DFT results

| crystal | space group | case | method | result |
|---|---|---|---|---|
| monoclinic hafnium titanium oxide HfTi3O8 | Cm | - | DFT (PBE) | unit-cell parameter a 12.65 Å; cell length b 3.859 Å; c-axis lattice parameter 8.842 Å; density ρ 4.840 g/cm3; avg. NN distance r_NN 1.867 Å; angle between the a and c axes of the conventional cell 134.3 deg |
| orthorhombic magnesium tin cadmium sulfide MgSn2Cd2S5 | Imm2 | (010)-plane biaxial strain: -0.8% | DFT (PBEsol) | unit-cell parameter a 3.842 Å; cell length b 5.559 Å; c-axis lattice parameter 19.34 Å; density ρ 5.199 g/cm3; avg. NN distance r_NN 2.685 Å; smallest first-neighbour distance of sulfur 2.564 Å |